[r²SCAN+rVV10 on rescaled rev-vdW-DF2 geometries] layer of atomic F on the (100) facet of Cu, F coverage of 5.1 atoms/nm² (remark: the same calculation in rev-vdW-DF2 missed its lab check on pure metals): layer adsorption energy per F atom, referenced to HF(g) minus ½ H2(g), exothermic negative = -0.57 eV